Calculated properties

When La₂YIr₄Ge₃ (P-4m2) is calculated with DFT (r2SCAN), the per-atom electron population of the occupied La(5d) states is 2.0, the La 5d-band center vs. E_F (occupied states) is -2.77 eV, the per-atom electron population of the occupied La(4f) states is 0.2, the La 4f-band center vs. E_F (occupied states) is -2.05 eV, the per-atom electron population of the occupied Y(4d) states is 2.2 and the Y 4d-band center vs. E_F (occupied states) is -2.80 eV.

We ran r2SCAN+U on CrMoO4 (I41md) and found that its per-atom electron population of the occupied Cr(3d) states is 4.0, its DOS-weighted average of E − E_VBM over occupied Cr 3d states is -2.66 eV, its per-atom electron population of the occupied Mo(4d) states is 3.5, its DOS-weighted average of E − E_VBM over occupied Mo 4d states is -4.57 eV, its per-atom electron population of the occupied O(2p) states is 4.9 and its DOS-weighted average of E − E_VBM over occupied O 2p states is -4.02 eV.

When LiCuPa₂S₅ (Cmc2₁) is calculated with DFT (r2SCAN), the per-atom electron population of the occupied Cu(3d) states is 9.6, the DOS-weighted average of E − E_VBM over occupied Cu 3d states is -2.88 eV, the per-atom electron population of the occupied Pa(6d) states is 2.6, the per-atom electron population of the occupied Pa(5f) states is 1.7, the DOS-weighted average of E − E_VBM over occupied Pa 5f states is -1.44 eV and the per-atom electron population of the occupied S(3p) states is 4.5.

We ran r2SCAN+rVV10 on Hg₄CdAs₂I₄ (P2₁) and found that its per-atom electron population of the occupied As(4p) states is 4.1, its per-atom electron population of the occupied I(5p) states is 5.6 and its DOS-weighted average of E − E_VBM over occupied I 5p states is -1.26 eV.